With r2SCAN+U, we obtain for NiGeO3 in R-3 a calculated minimum direct band gap of 3.80 eV.
With r2SCAN, we obtain for Sr$_{3}$Y$_{2}$Si$_{3}$ in P6$_{3}$/mcm a formation energy from the elements of -0.49 eV per atom.